Computed values

rhombohedral Bi$_3$Ir$_2$I$_3$ in R32, rhombohedral; rev-vdW-DF2; density: 10.08 g/cm³; energy above competing phases: 264 meV/atom; states at Fermi level: 0.19 per eV per atom
rhombohedral Ni$_3$InPbS$_2$ in R-3m, rhombohedral; r2SCAN; energy of formation: -0.43 eV/atom
trigonal CaLa$_2$GeCl$_4$ in P-3m1, trigonal; r²SCAN+rVV10; volume: 29.2 Å³/atom
monoclinic TlBa$_2$BiS$_4$ in C2/m, monoclinic; r²SCAN+rVV10; density-of-states mass of the electrons: 0.61 mₑ; electron mass in the lightest direction: 0.23 mₑ; electron mass in the heaviest direction: 1.33 mₑ; electrons' distance to the next band at their edge: 0.20 eV; density-of-states mass of the holes: 0.39 mₑ; hole mass in the lightest direction: 0.25 mₑ